Ba2Ga3Al4Ge in P-4m2 | DFT (PBEsol) | density of states within about 0.4 eV of the Fermi level: 0.269 states/eV per atom
Ti2Zr2MoC5 in R3m | DFT (PBEsol) | density of states within about 0.4 eV of the Fermi level: 0.272 states/eV per atom
Hf3RhCu2Al3 in P31m | r2SCAN+SOC | density of states within about 0.4 eV of the Fermi level: 0.568 states/eV per atom
GeBiTe3 in P2_1/m, point defect Si_{Bi}, 25% Si | optB88-vdW | density of states within about 0.4 eV of the Fermi level: 0.615 states/eV per atom
GaAl2B2P2N3 in Cm | r2SCAN meta-GGA | density of states within about 0.4 eV of the Fermi level: 0.038 states/eV per atom
CaTi2O4-type Fe3O4 | DFT-LDA (remark: not the ground state) | density of states within about 0.4 eV of the Fermi level: 1.139 states/eV per atom | spin polarisation near the Fermi level: -39.08 % | largest spin moment on one atom: 3.551 μB [lab value: Fe3O4 (Fd-3m): ordered moment 3.7 μB (powder, for Fe, 298 K, B (octahedral) site, room temperature uncertain)]
TaSi2 in P3_212, point defect Mn_{Ta}, 1 in 9 | DFT (PBEsol) | density of states within about 0.4 eV of the Fermi level: 0.318 states/eV per atom
LaPd2F8 in C2/m, Rh substituting for Pd, 1 in 6 | DFT (PBEsol) (remark: doubtful: the cells may be in different spin or electronic states, so their differences needn't come from the stated change) | density of states within about 0.4 eV of the Fermi level: 0.231 states/eV per atom
Ni3Sn in P6_3/mmc, point defect Ag_{Sn}, 1 in 6 | r2SCAN+rVV10 | density of states within about 0.4 eV of the Fermi level: 1.086 states/eV per atom
TaIrCu4 in F-43m | DFT-LDA | density of states within about 0.4 eV of the Fermi level: 0.374 states/eV per atom
Zr6C5 in C2/m | r2SCAN+SOC | density of states within about 0.4 eV of the Fermi level: 0.255 states/eV per atom
CaZnGa3 in I-4m2, point defect v_{Ga}⁰ (5-fold site), 25-atom cell | BEEF-vdW | density of states within about 0.4 eV of the Fermi level: 0.321 states/eV per atom
CrNi14Cu in P4/mmm, neutral N interstitial, 32-atom cell | r2SCAN+rVV10 | density of states within about 0.4 eV of the Fermi level: 1.114 states/eV per atom | spin polarisation near the Fermi level: -48.44 % | net spin moment of the cell: 21.7 μB | largest spin moment on one atom: 2.554 μB
Y3Zr3TaN8 in R-3m, point defect Ta_{Zr}⁰, 30-atom cell | optB88-vdW | density of states within about 0.4 eV of the Fermi level: 0.198 states/eV per atom
Hf5Pt3 in I4/mcm | r2SCAN meta-GGA | density of states within about 0.4 eV of the Fermi level: 0.959 states/eV per atom
PtPdSn4 in P4/mmm | HISS | density of states within about 0.4 eV of the Fermi level: 0.299 states/eV per atom
ordered FeGa0.25Al0.75 in Pmmm, point defect Mn_{Fe} (next to 6 Al and 2 Ga), 1 in 16 | DFT (PBEsol) | density of states within about 0.4 eV of the Fermi level: 1.071 states/eV per atom | spin polarisation near the Fermi level: -54.54 % | net spin moment of the cell: 11.91 μB | largest spin moment on one atom: 2.344 μB
LaGa6 in P4/nbm, Ge substituting for Ga (5-fold site), 1 in 24 | r2SCAN+SOC | density of states within about 0.4 eV of the Fermi level: 0.218 states/eV per atom
TiNb2Sb in P42/mmc, Sn substituting for Sb, 1 in 8 | DFT (PBEsol) | density of states within about 0.4 eV of the Fermi level: 1.107 states/eV per atom
NbW in P4/nmm | r2SCAN+SOC | density of states within about 0.4 eV of the Fermi level: 0.675 states/eV per atom
BaLa3Ag4 in P4/mmm, neutral Ag vacancy, 32-atom cell | HSE06 hybrid DFT | density of states within about 0.4 eV of the Fermi level: 0.771 states/eV per atom
La3Cu4P4 in Immm, neutral Cu vacancy (4-fold site), 33-atom cell | HSE06 hybrid DFT | density of states within about 0.4 eV of the Fermi level: 0.290 states/eV per atom
Ta2NbCo2Cu in I4/mmm | HSE06 hybrid DFT (remark: doubtful: the cells may differ in a second way, such as a distortion that only some of them made, so their differences needn't come from the stated change) | density of states within about 0.4 eV of the Fermi level: 0.605 states/eV per atom | energy of mixing from Ta3Co2Cu and Nb3Co2Cu in the P4/mmm structure: -19.68 meV/atom
Mo3S3I in R-3, Br substituting for I, 1 in 4 | r2SCAN meta-GGA | density of states within about 0.4 eV of the Fermi level: 0.571 states/eV per atom